amorphous HfO2 on amorphous InGaZn4O7, Hf atom (bonded to 5 O at 2.03 to 2.46 Å and 1 N at 2.08 Å; bonded to the added N; 0.3 Å into the amorphous HfO2 from the interface) at an O vacancy with added N (charge -1; 0.9 Å into the amorphous InGaZn4O7 from the interface) in a stack
functional: PBEsol ΔSCF on HSE06 geometries
remark: atoms' shifts narrowly missed their lab check; one small model of the interface; the frozen core made Hf's shifts 21% too large in test molecules
core-level Hf 4f binding-energy shift (relative to the same atom without the defect): -0.40 eV
initial-state part of the Hf 4f shift (relative to the same atom without the defect): -0.31 eV
final-state (screening) part of the Hf 4f shift (relative to the same atom without the defect): -0.09 eV

HfO2/nitrided SiO2 on Si(001), Hf atom (bonded to 7 O at 2.04 to 2.25 Å; 4.9 Å into the amorphous HfO2 from the SiO2/HfO2 interface nearest the channel's lower face) in a stack
functional: HSE06 ΔSCF
remark: atoms' shifts narrowly missed their lab check; one small model of the interface; a final state kept from drawing electrons into an empty level; the frozen core made Hf's shifts 21% too large in test molecules
core-level Hf 4f binding-energy shift (relative to the mean line inside the amorphous HfO2): 0.14 eV